Simulation summary

crystal & symmetry & case & functional & surface energy [J/m²] \\
\hline
(211) B2 HfPt surface & - & - & DFT-PBE & 1.3 \\
(001) Ba$_2$PtAg surface & Pmn2$_1$, #31 & alternative slab cut & DFT-r2SCAN & 0.5 \\
(103) Li$_2$Sr$_2$Ta$_3$O$_{10}$ surface & I4/mmm, #139 & - & DFT-r2SCAN & 1.1 \\
(111) Y$_2$RuPd surface & Fm$\bar{3}$m, #225 & - & DFT-PBE & 1.3 \\
(10$\bar{1}$0) beta-ThSi$_2$ surface & - & - & DFT-PBE & 1.0 \\
CaRhGe & P4/nmm & (001) surface & DFT-r2SCAN & 0.5 \\
(100) CsAu$_2$Sn$_2$ surface & C2/m, #12 & alternative slab cut & DFT-r2SCAN & 0.4 \\
(001) VW surface & Cmmm, #65 & - & r2SCAN+rVV10 & 3.5 \\
(100) CaAuPb surface & F$\bar{4}$3m, #216 & - & DFT-r2SCAN & 0.8 \\
CaPtAl4Si2 & P-3m1 & (10-11) surface & DFT-r2SCAN & 1.2 \\
TlScTe2 & R-3m & (10-17) surface & r2SCAN+rVV10 & 0.4 \\
(10$\bar{1}$) ZrSeS surface & P2/m, #10 & - & r2SCAN+rVV10 & 0.4 \\